Crystal, Symmetry, Theory, Result
Cs₂Se₅, "P2₁2₁2₁, #19", r2SCAN+rVV10, average volume per atom 35 Å³/atom
La₂Rh₄Sn₃, "Cmce, #64", r2SCAN meta-GGA, main component V_zz of the EFG tensor at La -7.23 ×10²¹ V/m²; quadrupole asymmetry parameter for lanthanum 0.20; absolute value of the nuclear quadrupole coupling constant of lanthanum 36.0 MHz; highest ν_NQR(La) 7.69 MHz
ScZrRuCu, "P4mm, #99", r2SCAN meta-GGA, bulk resistivity times mean free path along the axis where the product is largest 11.2 ×10⁻¹⁶ Ω m²
ZrTi₂Co₃, "P4/mmm, #123", r2SCAN+SOC, magnetic anisotropy energy density -0.15 MJ/m³; MAE -0.027 meV per magnetic atom; total spin magnetisation (μ₀M_spin) 0.39 T
Sc2Te3, R-3c, r2SCAN+rVV10, hole eff. mass (ab plane) 0.35 mₑ; hole mass parallel to the c-axis 0.12 mₑ
La6PtAg, I4/mmm, r2SCAN meta-GGA, density of states at the Fermi level 1.04 per eV per atom
TiMnCoGa, Pmmm, r2SCAN meta-GGA, unscreened free-carrier plasma energy ħω_p 2.01 eV; unscreened plasma energy (minimum over polarisation directions) 1.74 eV; lowest plasmon frequency 17.42 eV; solar energy absorption of an opaque layer 43 %; T_lum (film thickness 10 nm) 18 %; bandwidth of hyperbolic dispersion 0.00 eV
Ba₅Mg₂Sb₅F, "Cmcm, #63", r2SCAN+rVV10, closest Ba–F contact distance 2.65 Å; minimum Sb–Sb interatomic distance 2.82 Å; closest Mg–Sb contact distance 2.90 Å; closest Ba–Sb contact distance 3.47 Å